Computed values

Crystal  Symmetry  System  Functional  Result
Sr2Sc2B4O11  P-1, no. 2  -  r2SCAN+rVV10  density 3.69 g/cm^3; decomposition energy (negative if stable) 10 meV per atom; atomization energy per atom 6.84 eV/atom
Cr2MnNiY4O12  P-1, no. 2  temperature: 300  r2SCAN meta-GGA  4-phonon to total scattering rate ratio for heat-carrying modes (phonon BTE, r2SCAN, 300 K) 5.2 %; phonon mean-free-path at a normalised accumulated thermal conductivity of 0.5 at 300 K (Peierls–Boltzmann equation, r²SCAN) 63.7 nm